Task: estimate the GGA-PBEsol result for a (100)-oriented surface of CuAu3 (I4/mmm, tetragonal) (9.9 Å film).
Answer: calculated bandgap 0.00 eV
When bulk CuAu3 (ordered L1_2, Pm-3m) is measured, the band gap is 0 eV (metallic, no gap).

Q: What does r2SCAN+SOC give for the (100) surface of Au3Ag (I4/mmm) (6.1 Å film) (remark: doubtful: it includes the strain energy of another functional's geometry)?
A: The E_surf is 1.11 J/m2.

Task: estimate the r²SCAN result for a nanosheet of Nb3TeCl7 (remark: doubtful).
Answer: electron affinity 4.71 eV

Q: What does r²SCAN give for a neutral Cs vacancy in CsK2Cu3Sb2 (R-3m) (32-atom cell)?
A: The calculated maximum bandgap in the neighbourhood of the Fermi energy is 0.865 eV and the calculated energy gap between occupied and unoccupied states is 0.000 eV.

Q: What does GGA-PBEsol give for a (010)-oriented surface of InMgLiO3 (Imm2, orthorhombic) (6.4 Å film)?
A: The E_surf is 0.91 J/m2.

Task: estimate the rVV10 result for a nanosheet of Bi5SbS2Te7 (Cm, monoclinic) (2 layers).
Answer: ionization potential 5.36 eV

Task: estimate the r2SCAN+rVV10 result for a (100)-oriented surface of Ga3Co4Ta (I4/mmm, tetragonal) (8.2 Å film).
Answer: density of states within about 0.2 eV of the Fermi energy 0.458 states/eV per atom, spin polarization P close to the Fermi level -10.06 % and largest atomic spin magnetic moment 1.291 Bohr magnetons

Task: estimate the optB88-vdW result for AlGa4Au3Y2 (C222, orthorhombic).
Answer: density of states within about 0.4 eV of the Fermi energy 0.369 states/eV per atom